{"formula": "HF-loaded (6.0 per nm²) AlN(0001) with 75 % F coverage relative to top-layer Al", "case": "1.00 nm² cell", "xc": "r2SCAN+rVV10", "remark": "a rebuilt layer, which a real surface needn't reach; the polar slab has an unscreened field", "average Bader effective charge of introduced F bonded to 2 Al, at least one at a height exceeding 0.6 Å above that F [e]": -0.91, "mean bond length d_F–Al of an added F atom bound to 2 Al with at least one of them over 0.6 Å higher than itself [Å]": 1.871}
{"formula": "hydroxylated monoclinic HfO2(-111), with 2.3 terminal OH and 2.3 bridging OH per nm²", "case": "surface Hf atom (bonded to 6 O, and to Br of the adsorbate; 1.5 Å below the adsorbate-free surface's top heavy atom; one of 2 alike) beside intact adsorbed SiBr4, coverage 0.76 per nm²", "xc": "r2SCAN ΔSCF on r2SCAN+rVV10 geometries", "remark": "its lab check passed, but had no case like this; partly dissociated, with a bond stretched by over 18%; its calibration, in a metal, may not carry over; at best metastable, as a reacted form is lower; less sure for a transition metal in a compound", "Hf 4f7/2 BE (vs. E_vac of the adsorbate-free surface, one-point calibration to experiment) [eV]": 21.62}
{"formula": "perovskite (BaZrO₃)_8 cell with Y occupying 2 of the Ba positions and 1 more left vacant", "case": "lowest arrangement found, stress-free, space group Pmm2, pseudocubic axes a ≤ b ≤ c", "xc": "r2SCAN+rVV10", "remark": "not checked against measurements; the cell is polar, so this may be a frozen ferroelectric's response; includes local shifts around the defects", "ionic polarisation using formal charges [μC/cm2]": 18.8}
{"formula": "SnSSe/PtSe₂ heterobilayer (top/bottom) in AbC/BaC stacking, upper layer S-Sn-Se bottom to top", "case": "sites lettered from the bottom, anions in capitals, strained to a common lattice", "xc": "optB86b-vdW", "remark": "not checked against measurements", "E_v vs. top-surface vacuum level [eV]": -5.564, "energy of the conduction band bottom with the top-side vacuum level set to zero [eV]": -5.216}
{"formula": "an O vacancy near the interface of HfO2 on Ge(001)", "case": "0.2 Å into the amorphous HfO2 from interface 2, the lower (001) face of Ge against HfO2, at a site bonded to 2 Ge + 1 Hf", "xc": "HISS", "remark": "one site in one model; includes a wider rearrangement of the stack; the carrier is trapped on other atoms nearby; the same calculation in HSE06 missed its lab check", "Hubbard U of the defect level, U_eff, with q = 0 as the middle charge state [eV]": 2.78}
{"formula": "α-cristobalite SiO₂(101) slab with 4.9 single Si–OH groups per square nanometer of surface", "case": "reaction O-Si(SiCl3)(OH)2* + H2O → O-Si(OH)3* + SiHCl3 (co-reactant's ligand exchange; following O-H* + Si2Cl6 → O-Si(SiCl3)Cl2* + HCl and then O-Si(SiCl3)Cl2* + H2O → O-Si(SiCl3)Cl(OH)* + HCl and then O-Si(SiCl3)Cl(OH)* + H2O → O-Si(SiCl3)(OH)2* + HCl; the grafted Si is bonded to one O of the surface; SiCl3 = trichlorosilyl), 1.63 nm² cell", "xc": "r2SCAN+rVV10", "remark": "this method missed its lab check on barriers; a higher saddle may lie on the way", "E_a (from the adsorbed state) [eV]": 1.10, "transition-state energy relative to the separated reactants [eV]": 0.32, "reverse activation barrier E_a,r with respect to the adsorbed products [eV]": 1.89}
{"formula": "P21/c HfO₂ with 3.12% of the cations replaced by Sr and 6.25% by Ta", "case": "stress-free, one quasi-random Hf29Ta2SrO64 cell", "xc": "HSE06", "remark": "not checked against measurements", "mean high-frequency relative permittivity": 4.30}
{"formula": "cubic Ni₃Al", "sg": "Pm3̄m", "case": "randomly distributed substitutional Ni on Al sites, 12.0 per 100 lattice sites, or 48% of the Al sites, begun with parallel moments, atoms at rest, averaged over directions, two spin channels in parallel", "xc": "r2SCAN + Kubo-Greenwood on PBEsol geometries", "remark": "spin mixing could raise it; spin-orbit coupling, which is left out, would probably raise it; any ferromagnetism of this host is weak, and may not be real; this functional tends to overestimate metals' moments", "electrical resistivity in the T → 0 limit [micro-ohm cm]": 24.2, "concentration-normalised residual resistivity of the defects [μΩ cm per % of sites]": 2.0}
{"formula": "BN", "sg": "F-43m", "case": "Co on B's site, charge 0, spin 1, about Cs symmetry, nucleus: N with 3 B at 1.51 to 1.55 Å and 1 Co at 1.77 Å, 1.77 Å from the atom with the most spin", "xc": "PBEsol on HSE06 geometries", "remark": "the sign means little, as η is near 1", "¹⁴N nuclear quadrupole coupling constant [MHz]": -0.56}
{"formula": "Fe_5/1T-HfS₂ (monolayer)", "case": "lowest form found, unreacted with the surface", "xc": "r2SCAN+rVV10", "remark": "this method missed its lab check; the flat form isn't level", "island binding energy per atom with respect to well-separated adatoms (> 0 if bound) [eV]": -0.37, "reaction energy for cluster(N) → cluster(N−1) + isolated adatom, all adsorbed [eV]": -0.33, "E/atom above the bulk metal [eV]": 1.64, "cluster binding energy per atom with respect to atoms in vacuum (> 0 if bound) [eV]": 3.24}
{"formula": "amorphous In-Ga-Zn oxide (In:Ga:Zn = 1:3:6)", "case": "O atom (bonded to 1 In and 2 Zn; 3.17 Å from the defect) at interstitial H (charge -1; as a hydroxyl; nearest metals Zn at 2.6 Å, Zn at 2.7 Å, Zn at 2.9 Å, Ga at 3.0 Å and In at 3.2 Å)", "xc": "r2SCAN", "remark": "not checked against measurements; a learned potential made the glass; it may ionize in a larger cell; metals trap two of the electrons, and in HSE06 such forms are almost never as stable as charge +1; without the cell's charged background, about 0.2 eV higher per unit of positive charge; with the core hole its sign may differ", "initial-state chemical shift of the O 1s binding energy from its mean in the defect-free film [eV]": -0.56, "O 1s binding energy shift without final-state effects, relative to the same atom in the absence of the defect [eV]": 0.10}
{"formula": "gas-phase reaction Si(CH3)2(N(CH3)2)2 + Si(NH2)(OSiH3)3 → Si(CH3)2(NH2)(N(CH3)2) + Si(OSiH3)3(N(CH3)2)", "case": "second reactant: a molecular model of an amino group on oxide; surface modeled: silicon oxynitride", "xc": "ωB97X-D3(BJ)", "ΔS‡ for the singlet path at 298 K and a pressure of 1 bar, referenced to separated reactants [J/(mol K)]": -286.2, "zero-point vibrational energy contribution to the TS enthalpy relative to the separated reactants, singlet path [kJ mol⁻¹]": 20.8}
{"formula": "otherwise H-terminated Ge(111)", "case": "reaction F* + H* → HF(g) (recombinative desorption) at two neighbouring top atoms (Ge-F and Ge-H), 1.25 nm² cell", "xc": "RPBE//r2SCAN+rVV10", "remark": "r2SCAN+rVV10 missed its lab check on barriers", "E_act [eV]": 1.66, "E_b,rev referenced to the adsorbed products [eV]": 0.36, "E_a,overall incl. desorption (largest energy increase from any state to a later one) [eV]": 1.66}
{"formula": "Cl-doped wurtzite CdS (P6₃mc) with 6.25% of the S sites replaced by Cl (1.2×10²¹ cm⁻³)", "case": "periodic array of neutral dopants, at the undoped r2SCAN+rVV10 lattice, no spin-orbit coupling", "xc": "TASK on r2SCAN geometries", "remark": "not checked against measurements", "number of free electrons per dopant atom": 1}
{"formula": "substitutional Pd at a lattice site 0.8 Å below the stepped Ru(101̄5) surface", "xc": "r2SCAN+rVV10 on rescaled rev-vdW-DF2 geometries", "remark": "the same calculation in rev-vdW-DF2 missed its lab check on pure metals", "substitution energy of Pd for Ru relative to bulk Pd and bulk Ru [eV]": -0.08, "ΔE_seg (this site minus the equivalent site at 3.9 Å depth) [eV]": -0.60}
{"formula": "one adsorbed zinc atom on a dimerized Si(100)-(2×1) surface whose dimer atoms each carry a single hydrogen atom", "xc": "r2SCAN+rVV10", "remark": "this method missed its lab check on metal adatoms", "adsorption energy relative to the free atom (negative = bound) [eV]": -0.272}
{"formula": "single Sn adatom at a close-packed step of Pt(100)", "xc": "transition-state theory on PBEsol with r2SCAN+rVV10's prefactor", "remark": "the same calculation in r2SCAN+rVV10 missed its lab check on barriers", "hopping rate per path for step descent at 25 °C [s⁻¹]": 7.8e-05, "hopping rate per path for step descent at 100 °C [s⁻¹]": 0.16, "hopping rate per path for step descent at 250 °C [s⁻¹]": 970, "hopping rate per path for step descent at 400 °C [s⁻¹]": 120000}
{"formula": "clean iridium (111) surface", "case": "ordered monolayer of the thiol C11H22S (R-SH → RS* + ½ H2, R = undec-10-enyl), 4.49 molecules per nm², 2 per cell", "xc": "BEEF-vdW on rev-vdW-DF2 geometries", "remark": "not checked against measurements; a thicker slab probably binds a little more strongly", "ΔE_rxn per molecule (vs uncoated surface + gas, negative if favourable) [eV]": -1.96}
{"formula": "baddeleyite (ZrO₂)", "case": "defect pair of substitutional Cl on the O site and substitutional Y on the Zr site, charge -1, spin 1/2, on the O site with 3 Zr at a mean 2.09 Å, about C1 symmetry, nucleus: Zr with 6 O at 2.09 to 2.29 Å and 1 Cl at 2.46 Å, with the most spin", "xc": "HSE06", "remark": "hardly checked against measurements for such a metal; the orbital term is left out, and may be large; the isotropic part lacks core polarization", "anisotropic component (A∥ − A_iso)/2 of the ⁹¹Zr hyperfine tensor [MHz]": 10.3}
{"formula": "an adlayer of N(CH3)2 on Al/Ru-terminated RuAl(110)", "case": "1.01 nm² cell", "xc": "r2SCAN+rVV10//rev-vdW-DF2", "remark": "not checked against measurements; the slab's lower magnetic state isn't used", "average formation energy per adsorbate at a coverage of 1.0 nm⁻², relative to gas-phase CH₄, NH₃ and H₂ [eV]": 1.42, "average formation energy per adsorbate at a coverage of 2.0 nm⁻², relative to gas-phase CH₄, NH₃ and H₂ [eV]": 1.45, "average formation energy per adsorbate at a coverage of 3.0 nm⁻², relative to gas-phase CH₄, NH₃ and H₂ [eV]": 1.45, "average formation energy per adsorbate at a coverage of 3.9 nm⁻², relative to gas-phase CH₄, NH₃ and H₂ [eV]": 1.44, "average formation energy per adsorbate at a coverage of 4.9 nm⁻², relative to gas-phase CH₄, NH₃ and H₂ [eV]": 1.58, "average formation energy per adsorbate at a coverage of 5.9 nm⁻², relative to gas-phase CH₄, NH₃ and H₂ [eV]": 1.89}
{"formula": "β-Si₃N₄(0001) terminated with 6.0 NH₂/nm² and 6.0 NH/nm²", "case": "etch step (*N)2(*NH)SiF + HF(g) → (*N)(*NH)SiF2 + *NH (HF breaking the Si-N back bond (to *N)), 1.50 nm² cell", "xc": "transition-state theory on RPBE//r2SCAN+rVV10", "remark": "r2SCAN+rVV10 missed its lab check on barriers", "lg(r/s⁻¹) per free surface site at 250 °C, starting from the gas at a pressure of 1 Torr": -8.9, "lg(r/s⁻¹) per free surface site at 600 °C, starting from the gas at a pressure of 1 Torr": -4.6, "log10 of the surface reaction rate constant in s⁻¹ at 25 °C, from the adsorbed state": -13.3, "log10 of the surface reaction rate constant in s⁻¹ at 250 °C, from the adsorbed state": -2.4, "log10 of the surface reaction rate constant in s⁻¹ at 600 °C, from the adsorbed state": 3.4}
{"formula": "reaction CoCp(CO)2* → CoCp(CO)* + CO* on Co/Si-terminated CoSi(100) precovered with 6.4 Cl per nm²", "case": "1.56 nm² cell", "xc": "optB88-vdW//rev-vdW-DF2", "remark": "the same calculation in rev-vdW-DF2 missed its lab check on clean surfaces' barriers; the surface itself rearranges; the layer rearranges into a higher form than its reference, and a lower one may exist; the barrier may be too high, as the path starts above the reactants' lowest state", "E_TS − E_IS, with the adsorbed reactant as initial state [eV]": 1.12}
{"formula": "single Zn adatom at a close-packed step of Al(100)", "xc": "RPBE", "remark": "the same calculation in r2SCAN+rVV10 missed its lab check on metal adatoms", "E_ads at the step foot (vs. free atom, negative = bound) [eV]": -0.766}
{"formula": "BaTiO₃ in the perovskite structure with 6 Nd and 6 Al substituting for Ba and Ti, respectively, per 8 f.u.", "case": "one quasi-random cell, stress-free, space group Ama2", "xc": "r2SCAN+rVV10", "remark": "not checked against measurements", "mean Ba–X distance (X = bonded atom) [Å]": 2.763, "minimum Ba bond distance d_min [Å]": 2.608, "effective number of nearest neighbors around Ba": 11.3, "largest barium shift from the ideal position [Å]": 0.04, "mean Nd–X distance (X = bonded atom) [Å]": 2.597, "minimum Nd bond distance d_min [Å]": 2.441}